{"compound": "LaAuSn", "space_group": "P63mc", "system": "(11-20) surface, 7.1 Å film", "method": "r2SCAN", "remark": "doubtful: it includes the strain energy of another functional's geometry", "γ_surf [J/m²]": 1.10}